DFT results

Fd-3m Bi2Ir2O7(111)/R3m InSe(0001) interface by r2SCAN+rVV10 (remark: this method failed a lab check: work of separation) → ideal work of separation (W_sep) 0.447 J/m²
P63/mmc Ta4AlC3(0001) on F-43m GaSb(110) by r2SCAN+rVV10 (remark: this method failed a lab check: work of separation) → ideal work of separation (W_sep) 2.47 J/m²
I-42d CaGeN2(110) on P2/c LuTaO4(010) by r2SCAN+rVV10 → ideal work of separation (W_sep) 1.29 J/m², closest atomic contact across the interface 2.15 angstrom, potential step due to the interface dipole -1.01 eV
R-3c LaAlO3(11-20)/Pnma YAlO3(001) interface by r2SCAN+rVV10 → ideal work of separation (W_sep) 3.89 J/m², closest atomic contact across the interface 1.87 angstrom, potential step due to the interface dipole -0.0260 eV
Sn(100) deposited on MoN(10−11) (δ-MoN type) by r2SCAN+rVV10 → separation work 2.10 J/m², metal–substrate work of adhesion W_a (not exceeding 2σ_metal) 1.19 J/m², equilibrium contact angle 0 deg, interface spacing 2.18 angstrom
R-3m LiCoO2(10-14)/P-3m1 MgBr2(0001) interface by r2SCAN+rVV10 → ideal work of separation (W_sep) 0.283 J/m², closest atomic contact across the interface 3.13 angstrom, potential step due to the interface dipole 0.247 eV
P63/mmc Ti(0001)/C2/c GdNbO4(110) interface, lattice match 3 by r2SCAN+rVV10 (remark: this method failed a lab check: work of separation) → ideal work of separation (W_sep) 2.05 J/m²
R-3m RbNdSe2(0001)/P63/mmc WSe2(0001) interface by r2SCAN+rVV10 → ideal work of separation (W_sep) 0.212 J/m², closest atomic contact across the interface 3.46 angstrom, potential step due to the interface dipole -1.78 eV
P63/mmc Cr2AlC(10-10)/Fm-3m TiC(100) interface by r2SCAN+rVV10 → ideal work of separation (W_sep) 1.80 J/m², closest atomic contact across the interface 1.94 angstrom, contact potential difference Φ(Cr2AlC) − Φ(TiC) -0.187 eV
I4/m Ti5Se4(100) on P-43m Cu3TaTe4(110) by r2SCAN+rVV10 (remark: this method failed a lab check: work of separation) → ideal work of separation (W_sep) 0.668 J/m²
P-4m2 AlGaAs2(100) [zincblende (110)]/Pa-3 MgTe2(110) interface by r2SCAN+rVV10 → ideal work of separation (W_sep) 0.828 J/m², closest atomic contact across the interface 2.71 angstrom, potential step due to the interface dipole 0.140 eV
TiAl(101) on C-ended Ti3AlC(111) (antiperovskite structure) by r2SCAN+rVV10 → separation work 4.55 J/m², metal–substrate work of adhesion W_a (not exceeding 2σ_metal) 4.09 J/m², equilibrium contact angle 0 deg, interface spacing 1.21 angstrom
P63/mmc Mg(0001) on P-3m1 SrZn2P2(0001) by r2SCAN+rVV10 (remark: this method failed a lab check: work of separation) → ideal work of separation (W_sep) 0.924 J/m²
Fm-3m Cu(111)/P-3m1 CaCd2Sb2(01-11) interface, lattice match 4 by r2SCAN+rVV10 (remark: this method failed a lab check: work of separation) → ideal work of separation (W_sep) 1.49 J/m²
P63/mmc CrSb(10-10)/Fm-3m TaN(100) interface by r2SCAN+rVV10 → ideal work of separation (W_sep) 1.40 J/m², closest atomic contact across the interface 2.84 angstrom, contact potential difference Φ(CrSb) − Φ(TaN) 1.84 eV
Fd-3m TiW(110) [bcc (110)]/F-43m BP(110) interface by r2SCAN+rVV10 (remark: this method failed a lab check: work of separation) → ideal work of separation (W_sep) 4.55 J/m²
P63/mmc Ru(10-11)/F-43m ZnS(110) interface by r2SCAN+rVV10 (remark: this method failed a lab check: work of separation) → ideal work of separation (W_sep) 2.40 J/m²
Pm-3m LuPd(110)/Im-3m Ra(110) interface, lattice match 4 by r2SCAN+rVV10 → ideal work of separation (W_sep) 1.16 J/m², closest atomic contact across the interface 3.22 angstrom, contact potential difference Φ(LuPd) − Φ(Ra) 1.18 eV
Fm-3m Au(111) on Fm-3m BaF2(110), fit 3 by r2SCAN+rVV10 (remark: this method failed a lab check: work of separation) → ideal work of separation (W_sep) 0.403 J/m²
Cmcm ScGe(010)/Pm-3m Ti3InN(110) interface by r2SCAN+rVV10 → ideal work of separation (W_sep) 3.19 J/m², closest atomic contact across the interface 2.55 angstrom, contact potential difference Φ(ScGe) − Φ(Ti3InN) -0.501 eV
P63/mmc Pt2B(0001)/F-43m ZnSe(111)A interface by r2SCAN+rVV10 (remark: this method failed a lab check: work of separation) → ideal work of separation (W_sep) 2.03 J/m²
F-43m YNiSb(110)/P4/nmm LaCuOSe(100) interface by r2SCAN+rVV10 → ideal work of separation (W_sep) 1.30 J/m², closest atomic contact across the interface 2.09 angstrom, potential step due to the interface dipole 0.967 eV
Pm-3n Nb3Sn(110)/Im-3m V(110) interface by r2SCAN+rVV10 → ideal work of separation (W_sep) 4.89 J/m², closest atomic contact across the interface 2.42 angstrom, contact potential difference Φ(Nb3Sn) − Φ(V) -1.23 eV
Fm-3m SnF3(111)/P63/mmc WS2(0001) interface by r2SCAN+rVV10 → ideal work of separation (W_sep) 0.147 J/m², closest atomic contact across the interface 3.16 angstrom, potential step due to the interface dipole -0.203 eV
two-layer BiTeCl by r2SCAN+rVV10 → work of adhesion (W_ad) 0.214 J/m², shear stiffness per unit area 12.9 GPa/nm, interlayer distance between facing atomic planes 3.00 angstrom
Im-3m Mo(110) on P-31m Ta2N(10-10) by r2SCAN+rVV10 → ideal work of separation (W_sep) 4.41 J/m², closest atomic contact across the interface 2.19 angstrom, contact potential difference Φ(Mo) − Φ(Ta2N) 0.381 eV
P63/mmc WS2(0001)/P4/nmm ThOS(001) interface by r2SCAN+rVV10 → ideal work of separation (W_sep) 0.302 J/m², closest atomic contact across the interface 3.39 angstrom, potential step due to the interface dipole -0.0162 eV
Pm-3m TiRu(110)/P212121 GeF2(011) interface by r2SCAN+rVV10 (remark: this method failed a lab check: work of separation) → ideal work of separation (W_sep) 1.96 J/m²
Fm-3m CaO(100)/F-43m GaP(100) interface by r2SCAN+rVV10 → ideal work of separation (W_sep) 0.896 J/m², closest atomic contact across the interface 1.95 angstrom, potential step due to the interface dipole -2.78 eV
Pca21 ZrO2(210)/P63/mmc AgCoO2(0001) interface by r2SCAN+rVV10 → ideal work of separation (W_sep) 1.29 J/m², closest atomic contact across the interface 2.05 angstrom, potential step due to the interface dipole -0.868 eV
I4/mmm Gd2BiO2(001)/F-43m CdSe(100) interface by r2SCAN+rVV10 (remark: this method failed a lab check: work of separation) → ideal work of separation (W_sep) 2.09 J/m²
Pnma MoO3(100)/I-42d CuInS2(110) interface by r2SCAN+rVV10 → ideal work of separation (W_sep) 0.456 J/m², closest atomic contact across the interface 2.01 angstrom, potential step due to the interface dipole 1.43 eV